Computed values

r²SCAN, Reuss's bound at 300 K predicts that Na2TiTeO6 (space group R3) has a r2SCAN-calculated K_Reuss at 300 K of 72.1 GPa.

r²SCAN+U predicts that KLi2MnF6 (space group P2/m) has a V/N of 12.6 A^3/atom.

r²SCAN+rVV10 gives MgHg2Se3 (space group Imm2) a V/N of 27.9 A^3/atom.

r2SCAN predicts that MgZrF6 (space group Imm2) has an E_f of -3.93 eV/atom.